{"compound": "reaction of Mo(CH2CHCHCH2)3 gas with 8 O3 gas to form solid molybdenum, 12 CO2(g) and 9 H2(g)", "method": "rev-vdW-DF2", "remark": "this method missed its lab check, putting depositions too far uphill", "electronic energy change of the reaction, ΔE [eV]": -58.83, "free energy change of the reaction at 200 °C, 1 bar of each gas [eV]": -67.31, "free energy change of the reaction at 300 °C, 1 bar of each gas [eV]": -68.83, "free energy change of the reaction at 400 °C, 1 bar of each gas [eV]": -70.35}
{"compound": "reaction Ni(PF3)4(g) + 1/2 Si2Cl6(g) + 3/2 H2(g) → NiSi(s) + 4 PF3(g) + 3 HCl(g)", "method": "RPBE//rev-vdW-DF2", "remark": "this method missed its lab check, putting depositions too far uphill", "electronic energy change of the reaction, ΔE [eV]": 2.52, "free energy change of the reaction at 200 °C, 1 bar of each gas [eV]": -0.71, "free energy change of the reaction at 300 °C, 1 bar of each gas [eV]": -1.32, "free energy change of the reaction at 400 °C, 1 bar of each gas [eV]": -1.93}
{"compound": "the reaction Ti(CH3CH(CH3)O)4(g) + 3/2 [AlH(CH3)2]2(g) → Al3Ti(s) + 4 CH3C(CH3)O(g) + 3/4 C2H4(g) + 2 H2(g) + 9/2 CH4(g)", "method": "r²SCAN+rVV10//rev-vdW-DF2", "remark": "this method missed its lab check, putting depositions too far uphill", "electronic energy change of the reaction, ΔE [eV]": 4.79, "free energy change of the reaction at 200 °C, 1 bar of each gas [eV]": -1.25, "free energy change of the reaction at 300 °C, 1 bar of each gas [eV]": -2.40, "free energy change of the reaction at 400 °C, 1 bar of each gas [eV]": -3.53}
{"compound": "reaction 1/2 [Cu(Me-amd)]2(g) + 8/3 [AlH(CH3)2]2(g) → CuAl(s) + 1/3 Al(Me-amd)(CH3)2(g) + 2/3 AlH2(Me-amd)(g) + 10/3 Al(CH3)3(g) + 2 H2(g)", "system": "Me-amd: N,N'-dimethylacetamidinate", "method": "r²SCAN+rVV10//rev-vdW-DF2", "remark": "this method missed its lab check, putting depositions too far uphill", "electronic energy change of the reaction, ΔE [eV]": -0.10, "free energy change of the reaction at 200 °C, 1 bar of each gas [eV]": -2.64, "free energy change of the reaction at 300 °C, 1 bar of each gas [eV]": -3.12, "free energy change of the reaction at 400 °C, 1 bar of each gas [eV]": -3.60}